[r2SCAN and HSE06] OsGd3O7 (#38): C11 = 304 GPa, C12 = 125 GPa, C13 = 75.8 GPa, C22 = 278 GPa, C23 = 86.9 GPa, C33 = 109 GPa
[r2SCAN+U] Mo3Zn2O8 (#186): single-axis rms displacement u_rms (Zn, 0 K) = 0.040 angstrom, single-axis rms displacement u_rms (Mo, 0 K) = 0.030 angstrom, single-axis rms displacement u_rms (O, 0 K) = 0.052 angstrom